Simulation summary

Compound & Theory & Result \\
\hline
BaSnO3(110) with a Zn2SnO4(001) [spinel (100)] overlayer, lattice match 2 & r²SCAN+rVV10 with HSE06 band edges & barrier height for holes going from Zn2SnO4 to BaSnO3 0.874 eV; barrier height for electrons going from BaSnO3 to Zn2SnO4 1.11 eV \\
BaSnO3(110) covered by Ca3BiN(110) & r²SCAN+rVV10 & W_sep 1.20 J/m²; shortest film–substrate distance 2.30 Å; interfacial dipole -2.06 eV \\
Ni(111) on NaTaO3(001) (orthorhombic perovskite structure) & r²SCAN+rVV10 & interfacial distance 1.56 Å \\
InBO3(10-11) covered by InTaO4(010) & r²SCAN+rVV10 & W_sep 1.47 J/m²; shortest film–substrate distance 2.10 Å; interfacial dipole 0.266 eV \\
ZnO(11-20) covered by MgTiO3(01-12) & r²SCAN+rVV10 & W_sep 2.21 J/m²; shortest film–substrate distance 1.96 Å; interfacial dipole -0.362 eV \\
Cu(111)/anatase-structured TiO2(101) & r²SCAN+rVV10 & interfacial distance 1.99 Å \\
In0.0625Al0.125Ga0.8125As–In0.6875Al0.25Ga0.0625As0.3125P0.6875 heterointerface on a (001) GaAs substrate & HSE06 + spin-orbit coupling & barrier height for electrons going from In0.0625Al0.125Ga0.8125As to In0.6875Al0.25Ga0.0625As0.3125P0.6875 0.0324 eV; barrier height for holes going from In0.0625Al0.125Ga0.8125As to In0.6875Al0.25Ga0.0625As0.3125P0.6875 0.274 eV; calculated bandgap of In0.0625Al0.125Ga0.8125As 1.36 eV; calculated bandgap of In0.6875Al0.25Ga0.0625As0.3125P0.6875 1.67 eV \\
CaF2(111) covered by CdBr2(0001) [4H polytype] & r²SCAN+rVV10 & W_sep 0.262 J/m²; shortest film–substrate distance 3.40 Å; interfacial dipole -0.296 eV \\